First-principles data

Within r²SCAN, an In atom (with a share of the trapped electrons; neighbours O at 2.18, 2.23, 2.23, 2.24 and 2.41 Å; nearest metal Zn at 2.85 Å; 4.45 Å from the defect) at interstitial H (charge -1; as a hydroxyl; nearest metals Zn at 2.6 Å, In at 2.6 Å, In at 2.7 Å, Ga at 2.8 Å and Ga at 3.1 Å) in amorphous oxide with a metal composition of In:Ga:Zn = 4:2:3 (remark: a learned potential made the glass; it may ionize in a larger cell; metals trap two of the electrons, and in HSE06 such forms are almost never as stable as charge +1) is found to have a change in s-orbital occupation in the atomic sphere relative to the same atom in the defect-free structure of 0.07.
Within optB88-vdW//r²SCAN+rVV10, butanethiol adsorbed on β-Si₃N₄(0001) surface with OH and NH densities of 6.0 and 6.0 nm⁻², respectively (1.50 nm² cell) (remark: not checked against measurements; the slab has a lower form) is found to have a molecular E_ads, negative for exothermic adsorption of -0.71 eV.
Within r²SCAN+rVV10, MoCl5 adsorbed on a full inhibitor layer of pivalic acid (bound by tBuCOOH + OH* → C5H9O2* + H2O; 3.6 per nm²) on non-crystalline Al₂O₃ with 7.2 surface OH groups per square nanometer (1.11 nm² cell) (remark: one patch of a glass that a learned potential made; the slab has a lower form) is found to have a minimum Mo(molecule)–H(inhibitor) distance of 2.99 angstrom, a height of the precursor Mo atom above the topmost heavy atom of the undisturbed layer of 2.9 angstrom and a Bader net charge of the adsorbate of -0.01 e.
The removal of one surface atom as WO2(g) on initially clean W(110) after adsorption of 10.6 O atoms per nm² (0.85 nm² cell) was studied in r²SCAN+rVV10 (remark: not checked against measurements; an upper bound), where its removal energy of the most easily removed site found, with surface species providing any ligands equals 9.67 eV.
Within r²SCAN+rVV10, layered hexagonal Al₀.₇₅Sc₀.₂₅N co-doped with 2.08 cat% Zn and 2.08 cat% Si, held flat (stress-free, one quasi-random Al34Sc12SiZnN48 cell) (remark: not checked against measurements) is found to have an a-axis lattice constant of 3.393 angstrom and a c lattice parameter of 4.251 angstrom.
A P–C defect pair (P_Ge–C_Ge) in Ge (at the measured lattice, charge -1, atom: Ge with 1 C at 1.94 Å and 3 Ge at 2.45 to 2.51 Å, 1.9 Å from the defect) was studied in HSE06 ΔSCF on r²SCAN geometries (remark: such values missed their lab check; one k-point can split like atoms by about 0.3 eV), where its ΔEB(Ge 2p) relative to the perfect crystal equals -0.16 eV.
a 5-layer stack of WSe2 in AbA BcB AbA BcB CbC stacking (sites lettered from the bottom, anions in capitals) was studied in LDA (remark: not checked against measurements), where its electrostatic potential offset of layer 2 relative to layer 1 (averaged over each layer's atoms, layers labelled from the bottom) equals -49.5 mV, its electrostatic potential offset of layer 3 relative to layer 2 (averaged over each layer's atoms, layers labelled from the bottom) equals 60.5 mV, its electrostatic potential offset of layer 4 relative to layer 3 (averaged over each layer's atoms, layers labelled from the bottom) equals -62.0 mV and its electrostatic potential offset of layer 5 relative to layer 4 (averaged over each layer's atoms, layers labelled from the bottom) equals -14.4 mV.
Within r²SCAN, an In atom (neighbours O at 2.09, 2.11, 2.15, 2.17 and 2.34 Å; nearest metal Ga at 3.04 Å; 4.82 Å from the defect) at an O vacancy (charge +1; the missing O was bonded to 1 In, 1 Ga and 1 Zn; nearest metals Ga at 2.0 Å, Zn at 2.0 Å, In at 2.9 Å, Ga at 3.1 Å and Ga at 3.2 Å) in amorphous oxide with a metal composition of In:Ga:Zn = 1:2:1 (remark: not checked against measurements; a learned potential made the glass; this method's Ga and In couplings were 30 to 70% too small in two measured radicals; the isotropic part lacks core polarization; this form is never the stable one in HSE06) is found to have an isotropic ¹¹⁵In HFCC of 107 MHz, a ¹¹⁵In HFCC (smallest-magnitude principal component) of 106 MHz, a ¹¹⁵In HFCC (intermediate-magnitude principal component) of 106 MHz and a ¹¹⁵In HFCC (largest-magnitude principal component) of 109 MHz.
Within transition-state theory on HSE06-D3(BJ)//r²SCAN+rVV10, the reaction O-H* + Ru(dmpd)2 → O-Ru(dmpd)* + Hdmpd (Ru(dmpd)2 = bis(2,4-dimethylpentadienyl)ruthenium) on amorphous MoO3 with 4.1 OH per nm² (a model of molybdenum's native oxide) (1.46 nm² cell, gas at 10 Pa) (remark: r2SCAN+rVV10 missed its lab check on sticking probabilities; an upper limit; from a constrained structure, not a true saddle; one patch of a glass that a learned potential made; with estimated vibrations) is found to have a log10 of the probability of reaction per gas-surface collision at 250 °C of -13.2.
Within ωB97X-V, the transition state of the gas-phase reaction WCl5 + Si(NH2)4 → W(NHSi(NH2)3)Cl4 + HCl (doublet path, step 2 of 2; second reactant: a molecular model of an amino group; surface modeled: silicon nitride) (remark: another of the model's groups binds in the highest saddle, which may lie too low) is found to have a H-Cl bond distance (bond that forms during the reaction) of 1.91 angstrom and a H–Cl Mayer BO (bond made in the reaction) of 0.31.
HfI4 adsorbed on a full inhibitor layer of pyridine (bound by pyridine → pyridine*; 2.5 per nm²), less one molecule per cell, on bare Ru(0001) (1.57 nm² cell) was studied in optB88-vdW//r²SCAN+rVV10 (remark: not checked against measurements; the inhibitors move aside, over an unknown barrier), where its molecular E_ads, negative for exothermic adsorption equals -3.63 eV.
Within HSE06, 12.5% Ge-substituted polar orthorhombic ZrO₂ (Pca21) with layer-by-layer dopant filling of adjacent cation planes normal to a (stress-free, Zr28Ge4O64 cell, single domain, axis 1 the long one and 3 along the polarization as counted from fluorite) (remark: not checked against measurements) is found to have a d33 of -1.3 pm/V, a d31 of -4.8 pm/V, a d32 of -1.9 pm/V, a d15 of -3.9 pm/V, a d24 of 8.5 pm/V and an effective thin-film piezoelectric constant d33,f, clamped in plane, along c of -3.20 pm/V.
Within r²SCAN+rVV10, the clean m-HfO₂(1̄11) surface with an adsorbed Bi_6 cluster (unreacted with the surface) (remark: this method missed its lab check; the flat form isn't level) is found to have an energy of the heaped or upright form less the flat-lying form of -1.26 eV.
Al (Fm3̄m, no. 225) (in tension along [110], other stresses relaxed) was studied in r²SCAN, where its shortest Al–Al bond length at peak stress among bonds present in the unstrained crystal equals 2.77 angstrom and its largest separation of initially neighboring aluminum atoms at the highest stress reached equals 3.17 angstrom.
Within transition-state theory on rev-vdW-DF2//r²SCAN+rVV10, the reaction O-H* + Ru(EtCp)2 → O-Ru(EtCp)* + EtCpH (Ru(EtCp)2 = bis(ethylcyclopentadienyl)ruthenium) at a full inhibitor layer of acetylacetone (enol) (bound by Hacac + OH* → C5H7O2* + H2O; 2.0 per nm²) on non-crystalline TiO₂ with 4.1 surface OH groups per square nanometer (1.46 nm² cell, gas at 10 Pa) (remark: not checked against measurements; from a constrained structure, not a true saddle; one patch of a glass that a learned potential made; with estimated vibrations) is found to have a log10 of net reaction events per site per second at 150 °C, disregarding competing reactions of -25.8, a log10 of net reaction events per site per second at 250 °C, disregarding competing reactions of -21.2 and a log10 of net reaction events per site per second at 350 °C, disregarding competing reactions of -18.0.
The reaction Si-H* + Si(OEt)4 → Si-Si(OEt)3* + EtOH (ligand exchange on a hydrogen-ended surface) on H-terminated Si(100)-(2×1) with one H per dimer atom (1.18 nm² cell) was studied in r²SCAN+rVV10, where its r(Si-Si), bond formed, in the product geometry equals 2.36 angstrom.